Simulation summary

| Compound | Case | Theory | Remark | Nuclear quadrupole interaction constant C_Q(¹¹⁵In) [MHz] |
|---|---|---|---|---|
| amorphous 2:3:1 indium-gallium-zinc oxide | In atom (bonded to 6 O; 3.71 Å from the defect) at an O vacancy (charge 0; the missing O was bonded to 1 In and 2 Ga; nearest metals In at 1.6 Å, Ga at 1.8 Å, Ga at 2.1 Å, In at 2.9 Å and In at 3.6 Å) | HSE06 on r2SCAN geometries | such values missed their lab check, which had only other elements; a learned potential made the glass | -191 |